| crystal | symmetry | system | measured | functional | result |
|---|---|---|---|---|---|
| tetragonal Zr4PtAl | I422 | - | - | DFT (r2SCAN) | K_0 125 GPa |
| triclinic BaBS3 | P1 | - | - | r2SCAN+rVV10 | calculated minimum direct band gap 1.92 eV |
| Ti4SnO10 | Cmmm | - | - | DFT (r2SCAN) | E_form -3.01 eV per atom |
| monoclinic Sr3Ni2Ga3 | C2/m | - | - | DFT (r2SCAN) | surface energy of the most stable facet and termination 0.38 J/m^2 |
| orthorhombic Sc3AlSi2 | Cmcm | (103)-oriented surface | - | r2SCAN+rVV10 | work function Φ 4.18 eV |
| hexagonal gallium iodate | P63 | - | - | DFT (r2SCAN) | crystal density 5.15 g/cc; energy relative to the most stable decomposition products -44 meV/atom; atomisation energy per atom 3.10 eV per atom |
| X2-scandium oxyorthosilicate | - | - | - | PBE0 | magnetization M 0.00 μ_B/atom |
| orthorhombic Pd4SiSb | Pnma | - | - | DFT (r2SCAN) | magnetization M 0.00 μ_B/atom |
| Lu2IrIn | Fm-3m | (110) surface | - | DFT (r2SCAN) | E_surf 1.03 J/m^2 |
| MoS2 | P63/mmc | I on S's site | - | the study of a defect in HSE06 (with r2SCAN+rVV10's lattice and size correction) | donor ionisation energy E_C − E_D calculated with HSE06 0.46 eV; E_A − E_VBM of the defect (HSE06) 1.44 eV; min(E_T − E_V, E_C − E_T) for the deepest defect level in HSE06 0.46 eV |
| tetragonal ScNb2Si2 | P4/mbm | - | - | DFT (r2SCAN) | calculated bandgap energy 0.00 eV |
| Ca7InNb8F48 | P-1 | - | - | DFT (r2SCAN) | modulus of elasticity in shear 9 GPa; E 19 GPa |
| orthorhombic Sc5As2S | Pnma | - | - | r2SCAN+rVV10 | modulus of elasticity in shear 55 GPa; E 138 GPa |
| orthorhombic TbSnGe | Cmcm | (151)-oriented surface | - | r2SCAN+rVV10 | work function Φ 3.67 eV |
| black zinc diphosphide | - | Sn substitutional on P (Sn_P) | - | the study of a defect (r2SCAN, against HSE06's band edges) | defect formation energy at mid-gap under the most favorable growth conditions 1.40 eV |
| kesterite-type Cu2ZnSiTe4 | - | - | Cu2ZnSiTe4 (tetragonal): density 5.795 g/cm³ (from X-ray cell) | r2SCAN+rVV10 | crystal density 5.80 g/cc; energy relative to the most stable decomposition products 8 meV/atom; atomisation energy per atom 3.31 eV per atom |
| Fe3Pd | Fm-3m | (110) surface | - | RPBE | ΔE_O (RPBE) -0.628 eV |
| SrW5B18 | P3m1 | - | - | DFT (r2SCAN) | crystal density 8.32 g/cc; energy relative to the most stable decomposition products 347 meV/atom; atomisation energy per atom 6.43 eV per atom; Fermi-level density of states 0.30 per eV per atom |
| La2Sn2O7 | Fd-3m | (110) surface | - | the study of adsorption in HSE06 (starting from r2SCAN's structures) | HSE06 ΔE_ads(H) -1.41 eV |
| monoclinic Ba7FeNb4V4O24 | C2 | - | - | hybrid DFT (HSE06) | calculated bandgap energy 2.49 eV |
| orthorhombic ZnAl4S7 | Pmn21 | (010)-oriented surface | - | r2SCAN+rVV10 | ionization energy 6.54 eV |
| ScReAl | Imma | (010) surface | - | DFT (r2SCAN) | E_surf 2.11 J/m^2 |
| monoclinic BiScO4 | C2/c | (22-1)-oriented surface | - | DFT (r2SCAN) | E_surf 0.81 J/m^2 |
| triclinic Y17MnZr6O36 | P1 | - | - | hybrid DFT (HSE06) | calculated bandgap energy 1.07 eV |
| Y2AgS | Cmcm | (010) surface | - | RPA, on RPBE's structures | adsorption energy of CO in the random phase approximation -1.41 eV |
| tetragonal CuCd2InS4 | I-42m | - | - | DFT (r2SCAN) | conduction-band density of states effective mass 0.12 m₀; density of states effective mass of holes m_dh 1.64 m₀; minimum energy separation to the next conduction band for states near the CBM 2.06 eV; effective electron mass m_n* in the direction of lowest mass 0.13 m₀; electron effective mass in the heaviest direction 0.13 m₀; abs(E_c↑ − E_c↓) 0.00 eV |
| tetragonal tetrathallium mercury hexaiodide | P4/mnc | - | - | r2SCAN+rVV10 | magnetization M 0.00 μ_B/atom |
| orthorhombic CsNaSi2O5 | Pna21 | - | - | hybrid DFT (HSE06) | calculated bandgap energy 6.34 eV |
| tetragonal In2TeS4 | I4/m | - | - | DD-r2SCANH with spin-orbit coupling | calculated bandgap energy 2.67 eV |
| hexagonal dipotassium ditelluride | P63/mmc | - | - | DFT (r2SCAN) | crystal density 3.32 g/cc; energy relative to the most stable decomposition products 24 meV/atom; atomisation energy per atom 2.56 eV per atom; Fermi-level density of states 0.70 per eV per atom |
| orthorhombic CuZn2InS4 | Pmn21 | elements: metals | - | DFT (r2SCAN) | formation energy of the most stable exchange antisite pair 0.25 eV |
| cubic ZrNi4Pd | F-43m | - | - | DFT (r2SCAN) | magnetization M 0.21 μ_B/atom |